Calculations on a Zn atom (neighbours O at 1.91, 1.98 and 2.01 Å; H at 1.74 Å; nearest metal Ga at 2.91 Å; 1.74 Å from the defect) at an O vacancy holding two H (charge +2; as one H on metal and a hydroxyl; the missing O was bonded to 2 In, 1 Ga and 1 Zn; nearest metals In at 2.0 Å, Zn at 2.1 Å, Ga at 2.3 Å, In at 2.8 Å and Zn at 3.2 Å) in InGaZnO4 in the amorphous phase with HSE06 on r2SCAN geometries (remark: such values missed their lab check; a learned potential made the glass; the sign means little, as η is near 1) yield a ⁶⁷Zn quadrupole coupling C_Q (eQV_zz/h) of -18.1 MHz and a quadrupole asymmetry parameter η of 0.87.